Simulation summary

PET-MAD predicts that the (110) surface of tetragonal WSi2 in I4/mmm has an adsorption energy of intact CO from a machine-learned potential, with geometries optimized by the same potential of -2.50 eV. PET-MAD predicts that a (211) slab of tetragonal dicobalt boride in I4/mcm has an adsorption energy of intact CO from a machine-learned potential, with geometries optimized by the same potential of -2.30 eV.